With HSE06, we obtain for Ni8PtSi3 (P-1) (middle pair) a near-Fermi-level density of states (DOS, window half-width ≈ 0.4 eV) of 0.368 states/eV per atom.
Calculations on Cr on the Fe site (CrFe) (site 1 of 3) in Ni2PdPt3Fe6 (P4/mmm, #123) (x_Cr = 4.17%) with r2SCAN yield a near-Fermi-level density of states (DOS, window half-width ≈ 0.4 eV) of 0.690 states/eV per atom, a spin polarization ratio near the Fermi energy of -51.80 %, a net spin magnetisation per cell of 86.31 Bohr magnetons and a maximum local spin moment of 3.272 Bohr magnetons.
With r2SCAN, we obtain for VRh3 (Pm-3m) a near-Fermi-level density of states (DOS, window half-width ≈ 0.4 eV) of 0.684 states/eV per atom.
With PBEsol, we obtain for Zr on the Ta site (ZrTa) in In2TaTi3C2 (P3m1, #156) (1-in-4 replacement) a near-Fermi-level density of states (DOS, window half-width ≈ 0.4 eV) of 0.378 states/eV per atom.